First-principles data

When CsLaTe2 (C2/m) is calculated with r2SCAN+rVV10, the ΔEf is -1.7 eV per atom.

We ran r2SCAN+rVV10 on MoGa6Al7Sb6As7S (R3) and found that its net spin moment is 0.0 μB/atom.